Calculated properties

PBEsol run on TiCoGe, (101̄0) surface slab, approximately 10 Å thick, indexed in the ordered unit cell, with Pd on the outermost Co sites finished: average DOS within approximately ±0.2 eV of the Fermi level = 0.874 states/eV per atom
PBEsol run on (100) ScPt₂Zn surface in No. 119, 3.8 Å slab finished: average DOS within approximately ±0.2 eV of the Fermi level = 0.525 states/eV per atom
r²SCAN run on HfNi3Zn2 in P-3m1, (10-10) surface, 7.2 Å film finished: average DOS within approximately ±0.2 eV of the Fermi level = 0.631 states/eV per atom
HISS run on (100) Hf₄RuRh₃ surface in No. 139, 4.5 Å slab finished: average DOS within approximately ±0.2 eV of the Fermi level = 0.491 states/eV per atom
LDA run on PtTeSe₄ in No. 12 finished: average DOS within approximately ±0.2 eV of the Fermi level = 0.395 states/eV per atom
optPBE-vdW run on Ir₄Al in No. 87 finished: average DOS within approximately ±0.2 eV of the Fermi level = 0.788 states/eV per atom, Hill-averaged shear modulus GH = 128.2 GPa, Young's modulus (Voigt–Reuss–Hill average) = 333.3 GPa, elastic stiffness coefficient c11 = 410.3 GPa, elastic stiffness coefficient c12 = 225.2 GPa, elastic stiffness coefficient c13 = 211.8 GPa
HSE06 run on (001) Hf₂Mo₂C₃ surface in No. 12, 5.2 Å slab finished: average DOS within approximately ±0.2 eV of the Fermi level = 0.427 states/eV per atom
vdW-DF run on (101̄0) Sc₂Rh₄ZnSn surface in No. 166, 3.8 Å slab finished: average DOS within approximately ±0.2 eV of the Fermi level = 0.439 states/eV per atom
LDA run on TaSn₂ in No. 181 finished: average DOS within approximately ±0.2 eV of the Fermi level = 0.505 states/eV per atom
OFR2 run on Hf₃RhCo₂Al₃, (101̄0) surface slab, approximately 12 Å thick, indexed in the ordered unit cell, with Ti on the outermost Hf sites finished: average DOS within approximately ±0.2 eV of the Fermi level = 0.771 states/eV per atom
PBEsol run on Ta2TiSiC4 in P3m1, (11-20) surface, 8.2 Å film finished: average DOS within approximately ±0.2 eV of the Fermi level = 0.459 states/eV per atom
HSE06 run on MnCr2TaO8 in Cmmm, (010) surface, 9.6 Å film (remark: not the ground state) finished: average DOS within approximately ±0.2 eV of the Fermi level = 0.060 states/eV per atom, DOS spin polarization near EF = 100 %, maximum local spin moment = 2.937 Bohr magnetons
r2SCAN+SOC run on ZrCu₂Si₂ in No. 139 finished: average DOS within approximately ±0.2 eV of the Fermi level = 0.243 states/eV per atom
GAM run on AgSn5 in Cmmm, (100) surface, 7.5 Å film (remark: doubtful) finished: average DOS within approximately ±0.2 eV of the Fermi level = 0.522 states/eV per atom
PBEsol run on CoSn₂, (100) surface slab, ~13 Å thick, outermost Sn replaced by Ge finished: average DOS within approximately ±0.2 eV of the Fermi level = 0.642 states/eV per atom
r²SCAN run on BaMg2AuSi in I4mm, (100) surface, 9.1 Å film finished: average DOS within approximately ±0.2 eV of the Fermi level = 0.459 states/eV per atom
PBEsol run on Ti5Ge in Cmmm, (010) surface, 12.7 Å film finished: average DOS within approximately ±0.2 eV of the Fermi level = 1.610 states/eV per atom
HISS run on (100) LaCoSb₂ surface in No. 129, 10.9 Å slab finished: average DOS within approximately ±0.2 eV of the Fermi level = 0.236 states/eV per atom, DOS spin polarization near EF = -2.65 %, maximum local spin moment = 1.938 Bohr magnetons
HSE06 run on Ti5Fe4Ga in P4/mmm, (101) surface, 11.5 Å film finished: average DOS within approximately ±0.2 eV of the Fermi level = 0.303 states/eV per atom
OFR2 run on NbPt2 in Immm finished: average DOS within approximately ±0.2 eV of the Fermi level = 0.556 states/eV per atom, Fermi-surface average of vF = 6.097 10⁵ m/s
LDA run on (101̄1) BaSi₂ surface in No. 191, 17.3 Å slab finished: average DOS within approximately ±0.2 eV of the Fermi level = 0.395 states/eV per atom
r²SCAN run on (110) MgSc₅Zn₄ surface in No. 123, 9.3 Å slab finished: average DOS within approximately ±0.2 eV of the Fermi level = 1.142 states/eV per atom
PBEsol run on (110) Mg₅La₂Y surface in No. 139, 5.2 Å slab finished: average DOS within approximately ±0.2 eV of the Fermi level = 0.885 states/eV per atom
HSE06 run on (001) Mg₅YAg₆ surface in No. 10, 14.2 Å slab finished: average DOS within approximately ±0.2 eV of the Fermi level = 0.354 states/eV per atom
r2SCAN+SOC run on (100) β-MoB surface, 4.7 Å slab finished: average DOS within approximately ±0.2 eV of the Fermi level = 0.677 states/eV per atom
vdW-DF2 run on TaIr2, (010) film, about 12 Å thick finished: average DOS within approximately ±0.2 eV of the Fermi level = 0.658 states/eV per atom
r2SCAN+SOC run on (101̄0) YScSb₂ surface in No. 164, 14.5 Å slab finished: average DOS within approximately ±0.2 eV of the Fermi level = 0.122 states/eV per atom
r2SCAN+SOC run on (001) MoIrAl surface in No. 74, 11.2 Å slab finished: average DOS within approximately ±0.2 eV of the Fermi level = 0.514 states/eV per atom
r²SCAN run on MgSc3In2 in P-3m1, (10-10) surface, 4.3 Å film finished: average DOS within approximately ±0.2 eV of the Fermi level = 0.992 states/eV per atom
HSEsol run on (100) Nb₂Ni surface in No. 140, 9.2 Å slab finished: average DOS within approximately ±0.2 eV of the Fermi level = 0.841 states/eV per atom
rev-vdW-DF2 run on (100) BaCoSi₂ surface in No. 59, 9.7 Å slab finished: average DOS within approximately ±0.2 eV of the Fermi level = 0.820 states/eV per atom
PBEsol run on (101̄0) IrCo surface in No. 164, 9.2 Å slab finished: average DOS within approximately ±0.2 eV of the Fermi level = 1.360 states/eV per atom, DOS spin polarization near EF = -20.33 %, maximum local spin moment = 1.843 Bohr magnetons